When Sr2ErCu2GaO7 (Ima2) is calculated with r²SCAN+U, the maximum sphere-projected spin moment m<sub>s</sub> without 4f moments is 0.59 Bohr magnetons, the average spin splitting within 1 eV below the valence band maximum is 0.008 eV, the avg. spin splitting (CBM to CBM + 1 eV) is 0.004 eV and the total energy of the lowest non-AM ordering minus that of the lowest AM ordering is 0.0 meV per magnetic atom.
When Co<sub>2</sub>Ge<sub>3</sub>Sm<sub>3</sub> (Cmcm, no. 63) is calculated with r2SCAN, the maximum sphere-projected spin moment m<sub>s</sub> without 4f moments is 1.43 Bohr magnetons and the total energy of the lowest non-AM ordering minus that of the lowest AM ordering is -50 meV per magnetic atom.